crystal, case, theory, remark, result
amorphous SiO2 with 4.1 OH per nm², "reaction O-H* + Ru(tmm)(CO)3 → O-Ru(CO)3(tmm·H)* (Ru(tmm)(CO)3 = tricarbonyl(trimethylenemethane)ruthenium) at a full inhibitor layer of octylphosphonic acid (bound by OctPO3H2 + OH* → PC8H18O3* + H2O; 4.1 per nm²), less one molecule per cell,, 1.45 nm² cell", r2SCAN+rVV10, not checked against measurements; an unconfirmed saddle; one patch of a glass that a learned potential made; the reference layer relaxed to a lower form; the slab has a lower form, "energy of the transition state with respect to the separated reactants 1.42 eV; E_TS − E_IS, with the adsorbed state as initial state (IS) 1.98 eV; ΔE‡ shift of the TS level by the inhibitor (inhibited − uninhibited, best site on each) 1.26 eV"
(2×1)-O/W(110) with 1/2 ML of O at 3-fold sites, "reaction MoCl5 → MoCl4* + Cl* at a full inhibitor layer of (dimethylamino)trimethylsilane (bound by SiMe3(NMe2) → SiC3H9* + C2H6N*; 1.2 per nm²), less one molecule per cell,, 1.70 nm² cell", optB88-vdW//r2SCAN+rVV10, not checked against measurements; other bonds change too, "reaction energy with the products still adsorbed, referenced to the separated reactants -3.56 eV"
amorphous Al2O3 with 7.2 OH/nm², "reaction O-H* + SiHCl3 → O-SiCl3* + H2, 1.11 nm² cell", optB88-vdW//r2SCAN+rVV10, not checked against measurements; one patch of a glass that a learned potential made; other bonds change too; the slab has a lower form, "reaction energy with the products still adsorbed, referenced to the separated reactants -1.44 eV"
clean copper (111) surface, "(benzene)(1,3-cyclohexadiene)ruthenium adsorbed on a full inhibitor layer of aniline (bound by aniline → C6H6N* + ½ H2; 5.4 per nm²), 1.48 nm² cell", rev-vdW-DF2//r2SCAN+rVV10, not checked against measurements, E_ads of the molecule (negative = bound) -0.42 eV
clean platinum (111) surface, "reaction C5H4N* + H2O → pyridine + OH* at a full inhibitor layer of pyridine (bound by pyridine → C5H4N* + ½ H2; 4.2 per nm²), 1.67 nm² cell, gas at 10 Pa", transition-state theory on optB88-vdW//r2SCAN+rVV10, r2SCAN+rVV10 missed its lab check on layers' densities and losses; the loss may only thin the layer, "log10 of the net turnover frequency in s⁻¹ at 150 °C, neglecting competing reactions -15.2; log10 of the net turnover frequency in s⁻¹ at 250 °C, neglecting competing reactions -12.1; log10 of the net turnover frequency in s⁻¹ at 350 °C, neglecting competing reactions -10.0; log10 of the net turnover frequency in s⁻¹ at 450 °C, neglecting competing reactions -8.5"
a-Si3N4 slab terminated by NH2 (4.3 nm⁻²) and NH (4.3 nm⁻²), "reaction Ru(tmm)(CO)3 → Ru(tmm)(CO)2* + CO (Ru(tmm)(CO)3 = tricarbonyl(trimethylenemethane)ruthenium) at a full inhibitor layer of phenol (bound by phenol → C6H5O* + H*; 1.7 per nm²), 1.16 nm² cell", r2SCAN+rVV10, not checked against measurements; its edge-sharing tetrahedra may be unusually reactive; one patch of a glass that a learned potential made; the slab has a lower form, "reaction energy with the products still adsorbed, referenced to the separated reactants 0.39 eV; net reaction energy with reactants and products at infinite separation 0.49 eV"
clean TiN(100), "reaction Mo(CO)6 → Mo(CO)5* + CO* at a full inhibitor layer of butanethiol (bound by BuSH → C4H9S* + ½ H2; 5.6 per nm²), less one molecule per cell,, 1.78 nm² cell", r2SCAN+rVV10, not checked against measurements; other bonds change too; the reference layer relaxed to a lower form, "reaction energy with the products still adsorbed, referenced to the separated reactants 0.92 eV"
"native oxide of Co metal (wurtzite CoO(0001) model, 5.7 bridging OH groups per nm²)", "reaction O-H* + Mo(cht)(CO)3 → O-Mo(CO)3(cht·H)* (Mo(cht)(CO)3 = tricarbonyl(cycloheptatriene)molybdenum), 1.40 nm² cell", r2SCAN+rVV10, this method missed its lab check on barriers, energy of the transition state with respect to the separated reactants -0.13 eV